monoclinic ZnWO4, +2% biaxial strain parallel to (100), zero out-of-plane strain by DFT (PBE) => average nearest-neighbour interatomic distance 1.902 angstrom, minimum first-shell distance around W 1.816 angstrom, maximum distance from W to its first-shell neighbors 2.177 angstrom
PbSi3CGe3 (space group Pmm2), on the lattice of SnSi3CGe3 by DFT (PBEsol) => average nearest-neighbour interatomic distance 2.208 angstrom, mean bond length between the Pb site and its 4 nearest neighbours 2.666 angstrom
InGa3SeS3 (space group P3m1), +1.6% biaxial strain parallel to (0001), zero out-of-plane strain by PBE+D3(BJ) => average nearest-neighbour interatomic distance 2.442 angstrom, minimum first-shell distance around S 2.391 angstrom, maximum distance from S to its first-shell neighbors 2.509 angstrom
SnSi4C5 (space group Cm), +1% strain along [010], no Poisson relaxation by DFT (PBEsol) => average nearest-neighbour interatomic distance 1.908 angstrom, minimum first-shell distance around C 1.858 angstrom, maximum distance from C to its first-shell neighbors 2.157 angstrom